DFT results

## clean (001) face of HfO2 in the monoclinic phase, surface Hf atom (bonded to 5 O, and to O of the adsorbate; 0.8 Å below the adsorbate-free surface's top heavy atom) beside intact adsorbed N2O, coverage 0.95 per nm²
r2SCAN ΔSCF on r2SCAN+rVV10 geometries results
remark: its lab check passed, but had no case like this; the surface is metastable, as it has a lower form; less sure for a transition metal in a compound
ΔEB(Hf 4f7/2) relative to the substrate line: 0.07 eV
Hf 4f7/2 CLS in the initial-state approximation, relative to the substrate peak: -0.09 eV
core-hole screening contribution to the Hf 4f7/2 BE shift relative to the substrate signal: 0.16 eV